{"compound": "α-quartz SiO₂(0001) with 9.7 geminal silanols per nm²", "system": "recoil ejection of Si(OH)2 from the surface, one trajectory at 0 K in a 1.44 nm² cell, Si(OH)₂ recoiling as a unit along the outward normal with 17.04 eV, with 2 Si-O bonds to the surface and Si 1.00 Å under the highest atom, departing fragment: kicked atoms with clinging ligands, less any broken away", "method": "r2SCAN molecular dynamics", "remark": "may be off, as the trajectory didn't conserve energy well", "E_⊥ of the departing fragment at 7.45 fs [eV]": 14.31, "E_⊥ of the departing fragment at 16.48 fs [eV]": 9.35, "E_⊥ of the departing fragment at 26.6 fs [eV]": 5.03, "E_⊥ of the departing fragment at 42.45 fs [eV]": 1.42, "E_⊥ of the departing fragment at 72.28 fs [eV]": 0.44, "E_⊥ of the departing fragment at 119.58 fs [eV]": 0.18}
{"compound": "Si(100)-(2×1), with one H on each dimer atom, then modified (H replaced by I: 1.7 per nm²)", "system": "recoil ejection of SiI from the surface, kick along the outward normal to the group SiI as a whole, which has 3 Si-Si bonds to the surface and whose Si lies 2.28 Å below the highest atom, 1.18 nm² cell at 0 K, one trajectory after a recoil of 31.24 eV, the departing fragment being the kicked atoms with any ligands that hung on them, less any that have broken away", "method": "r2SCAN molecular dynamics", "E_⊥ of the departing fragment at 62.64 fs [eV]": 21.84, "E_⊥ of the departing fragment at 72.18 fs [eV]": 21.10}
{"compound": "amorphous InGaZnO₄ with 2 Br substituted for each O at 3.4 per nm², from the bare surface", "system": "recoil ejection of InBr from the surface, single trajectory, 8.879 eV kick to the whole InBr group along the outward normal (3 In-O and 2 In-Br surface bonds, In 1.86 Å below the topmost atom), 1.16 nm² cell at 0 K, fragment taken as the kicked atoms with the ligands they carried, less any lost on the way", "method": "r2SCAN molecular dynamics", "remark": "a learned potential made the glass", "E_⊥ of the departing fragment at 197.04 fs [eV]": 1.04, "E_⊥ of the departing fragment at 248.04 fs [eV]": 0.91, "E_⊥ of the departing fragment at 305.03 fs [eV]": 0.61, "E_⊥ of the departing fragment at 377.03 fs [eV]": 0.55, "E_⊥ of the departing fragment at 440.03 fs [eV]": 0.55}
{"compound": "initially clean Mo(110) with 1.2 S atoms added per nm²", "system": "recoil ejection of MoS from the surface, outward-normal kick to the whole MoS group incl. shared ligands, 10 Mo-Mo and 3 S-Mo bonds to the surface, Mo 1.66 Å below the highest atom, 0.84 nm² cell, 0 K, single trajectory at 10.77 eV recoil, departing fragment = kicked atoms plus ligands still attached, minus any that broke away", "method": "r2SCAN molecular dynamics", "E_⊥ of the departing fragment at 14.31 fs [eV]": 8.92, "E_⊥ of the departing fragment at 28.76 fs [eV]": 6.41, "E_⊥ of the departing fragment at 47.12 fs [eV]": 4.17, "E_⊥ of the departing fragment at 69.28 fs [eV]": 2.51, "E_⊥ of the departing fragment at 101.69 fs [eV]": 0.65, "E_⊥ of the departing fragment at 169.54 fs [eV]": 0.74}
{"compound": "aminated monoclinic HfO2(001), with 3.8 bridging NH2 and 3.8 bridging OH per nm², then modified (added HCl: 1.9 per nm²)", "system": "recoil ejection of HfCl from the surface, E_kick = 25.11 eV away from the surface along its normal, on HfCl as a whole incl. bridging ligands, single run, 6 Hf-O and 1 Cl-Hf anchoring bonds, Hf 3.18 Å below the topmost atom, 1.06 nm² cell, 0 K, fragment tracked as kicked atoms with attached ligands, dissociated ones removed", "method": "r2SCAN molecular dynamics", "remark": "may be off, as the trajectory didn't conserve energy well", "E_⊥ of the departing fragment at 369.41 fs [eV]": 1.05, "E_⊥ of the departing fragment at 423.79 fs [eV]": 1.24, "E_⊥ of the departing fragment at 479.97 fs [eV]": 0.80}